compound & symmetry & functional & result \\
\hline
triclinic Y₃Fe₂Ru₄ & P-1, No. 2 & r²SCAN+rVV10 & density 8.39 g/cm3; energy relative to competing phases 0 meV/atom; E_coh per atom 5.76 eV/atom; N(EF) 0.82 per eV per atom \\
rhombohedral BaMg₁₂Au₆ & R-3m, No. 166 & r²SCAN & density 6.28 g/cm3; energy relative to competing phases 33 meV/atom; E_coh per atom 2.75 eV/atom; N(EF) 0.38 per eV per atom \\
cubic GdMgCu₄ & F-43m, No. 216 & r²SCAN & density 7.78 g/cm3; energy relative to competing phases -24 meV/atom; E_coh per atom 3.75 eV/atom; N(EF) 0.44 per eV per atom \\
cubic URh₃B & Pm-3m, No. 221 & r²SCAN & density 12.44 g/cm3; energy relative to competing phases 12 meV/atom; E_coh per atom 6.28 eV/atom; N(EF) 0.77 per eV per atom \\
Zr4Cu2In5 & P2/m & r²SCAN & density 7.87 g/cm3; energy relative to competing phases 34 meV/atom; E_coh per atom 4.20 eV/atom; N(EF) 0.69 per eV per atom \\
monoclinic Ba₃LaO₄ & C2/m, No. 12 & r²SCAN & density 6.40 g/cm3; energy relative to competing phases 25 meV/atom; E_coh per atom 5.54 eV/atom; N(EF) 0.23 per eV per atom \\
CuAu-I Ga₀.₅Al₀.₅As & - & r²SCAN & density 4.48 g/cm3; energy relative to competing phases 4 meV/atom; E_coh per atom 3.58 eV/atom \\
hexagonal La₇Ni₃ & P6₃mc, No. 186 & r²SCAN & density 6.68 g/cm3; energy relative to competing phases -7 meV/atom; E_coh per atom 4.34 eV/atom; N(EF) 0.95 per eV per atom \\